## Sc2Si3 (space group Fdd2), (100) surface, 6.7 Å film
MS1 results
DOS within ~0.2 eV of E_F: 0.439 states/eV per atom

## Y2Ge3 (space group Immm), (001) surface, 12.5 Å film
r2SCAN+SOC results
DOS within ~0.2 eV of E_F: 0.594 states/eV per atom

## WAg (space group Cmme), (100) surface, 4.7 Å film
LDA results
DOS within ~0.2 eV of E_F: 0.697 states/eV per atom

## NiAu4Ag (space group #123), (101) slab, 11.1 Å film
r2SCAN+rVV10 results
DOS within ~0.2 eV of E_F: 0.628 states/eV per atom

## CoNi2Cu (space group P4/mmm), (110) surface, 7.0 Å film
PBEsol results
DOS within ~0.2 eV of E_F: 1.050 states/eV per atom
electron spin polarization in an energy window around E_F: -63.96 %
highest spin moment of any atom: 1.910 Bohr magnetons

## Hf3Au5 (space group #123)
HSE06 results
DOS within ~0.2 eV of E_F: 0.356 states/eV per atom

## Nb2Sn (space group #139), (001) slab, 13.6 Å film
r2SCAN results
DOS within ~0.2 eV of E_F: 0.901 states/eV per atom

## Ni3InBi (space group P-6m2), (11-20) surface, 8.5 Å film
PBEsol results
DOS within ~0.2 eV of E_F: 0.701 states/eV per atom

## ZrTa2C3 (space group #15), (010) slab, 14.3 Å film
HSE06 results
DOS within ~0.2 eV of E_F: 0.238 states/eV per atom

## CaMgLa2 (space group #123), (110) slab, 14.1 Å film
r2SCAN results
DOS within ~0.2 eV of E_F: 0.959 states/eV per atom

## W3GeSi5 (space group #107), (110) slab, 6.8 Å film
optB88-vdW results
DOS within ~0.2 eV of E_F: 0.666 states/eV per atom

## TiCuAl (space group #187), (11-20) slab, 8.4 Å film
vdW-DF-C09 results
DOS within ~0.2 eV of E_F: 1.028 states/eV per atom

## La2ZnIn (space group P4/mmm), (110) surface, 5.3 Å film
rev-vdW-DF2 results
remark: doubtful: the cells may differ in a second way, such as a distortion that only some of them made, so their differences needn't come from the stated change
DOS within ~0.2 eV of E_F: 1.252 states/eV per atom

## Zr3Ta2C5, (100) film, about 14 Å thick ({211} on the underlying cubic axes), with Cr for the outermost Ta
r2SCAN results
DOS within ~0.2 eV of E_F: 0.284 states/eV per atom
electron spin polarization in an energy window around E_F: -4.86 %
highest spin moment of any atom: 2.405 Bohr magnetons

## ZrNbNiSi2 (space group #12), (100) slab, 8.7 Å film
HSE06 results
DOS within ~0.2 eV of E_F: 0.388 states/eV per atom

## TaNbSi (space group #69), (110) slab, 6.6 Å film
r2SCAN results
DOS within ~0.2 eV of E_F: 0.732 states/eV per atom

## Rb2TcCl2Br4 (space group #139)
r2SCAN results
DOS within ~0.2 eV of E_F: 1.384 states/eV per atom

## La3RuIn (space group P63/mmc), (10-10) surface, 13.0 Å film
r2SCAN results
DOS within ~0.2 eV of E_F: 0.729 states/eV per atom

## D019 Co3Pt, (0001) slab, 8.2 Å film
HSE06 results
remark: doubtful
DOS within ~0.2 eV of E_F: 0.275 states/eV per atom
electron spin polarization in an energy window around E_F: -31.59 %

## ScFe4As2 (space group #136), (001) slab, 9.3 Å film
HSE06 results
DOS within ~0.2 eV of E_F: 0.236 states/eV per atom
electron spin polarization in an energy window around E_F: -80.07 %
highest spin moment of any atom: 3.044 Bohr magnetons

## La2Mo2C3 (space group #12), (010) slab, 6.9 Å film
PBEsol results
DOS within ~0.2 eV of E_F: 0.637 states/eV per atom

## Ba2AgO4 (space group #139), (001) slab, 6.4 Å film
HSE06 results
DOS within ~0.2 eV of E_F: 0.070 states/eV per atom

## Rb3O4F (space group #139), (100) slab, 4.0 Å film
r2SCAN+D3(BJ) results
DOS within ~0.2 eV of E_F: 1.524 states/eV per atom

## Co2AlSi2 (space group P-3m1), (10-10) surface, 6.7 Å film
v2-sregTM results
DOS within ~0.2 eV of E_F: 0.503 states/eV per atom